First-principles data

Compound; Space group; Case; Theory; Remark; Result; experiment
Li2MgMn3O8; R-3m; -; PET-OMat-S (machine-learned potential); -; volume 10 Å³/atom; -
HfZr2N3; Cm; -; PET-OMAD-S (machine-learned potential); -; lowest optical phonon at the zone centre (negative if imaginary) 125.6 cm⁻¹; -
rutile (titanium(IV) oxide); -; +1% (001) biaxial strain, out-of-plane dimension fixed; DFT (PBEsol); -; "mean electronic relative permittivity 7.939; long-wavelength refractive index (mean over directions) 2.818"; unstrained TiO2 (rutile, P42/mnm): electronic permittivity 7.37 (weighted mean over directions), refractive index 2.58 (single crystal, at 633 nm)
ordered AlP0.4As0.6; Cm; -; PET-OMat-S (machine-learned potential); -; "shear modulus (Hill average) 41.97 GPa; Young's modulus (Hill average) 105.6 GPa"; -
ordered CrSe0.5Te0.5; Pmn21; +2.4% strain along [100], no Poisson relaxation; DFT-LDA; -; net moment 0.0 μB/atom; -
Sr2TiFeO6; Fm-3m; +1.5% uniaxial strain along [110]; PET-OMat-S (machine-learned potential); -; "energy relative to the unstrained cell 1.667 meV/atom; uniaxial stress, positive in tension 2.958 GPa"; -
WTi3Si4; Pmm2; uniaxial strain ∥ [001]: -1.5%; DFT (PBE); -; "lattice constant a 3.025 Å; lattice constant b 8.168 Å; lattice constant c 4.807 Å; density 6.149 g/cm³; mean distance to the nearest neighbour 2.628 Å; shortest distance from Ti to its first shell of neighbours 2.620 Å"; -
ZrTiS4; I-4m2; -; PET-OMAD-S (machine-learned potential); -; volume 21 Å³/atom; -
CsCl-type CuZr; -; ε_biax = +1.5% in the (111) plane; DFT (PBE); doubtful; net moment 0.2 μB/atom; -
PbSi4C3Ge2; R3m; -; rev-vdW-DF2; -; volume 15 Å³/atom; -
Li2NiP2O7; Imma; -; DFT (PBE); -; "density 2.751 g/cm³; mean distance to the nearest neighbour 1.644 Å; lattice constant a 6.467 Å; lattice constant b 13.04 Å; lattice constant c 7.057 Å; mean distance from the Ni site to its 4 nearest neighbours 1.900 Å"; -
Mn2FeNi9; P4/mmm; -; r2SCAN+rVV10; -; net moment 1.4 μB/atom; -